Computed values

GaAl3P4 [P-43m], K atom occupying an Al lattice site, an ordered alloy by r2SCAN (remark: this charge state isn't settled) -> dNN(K–P) at q = +1 2.84 Å, Δr(K) from the lattice site, q = +1 0.67 Å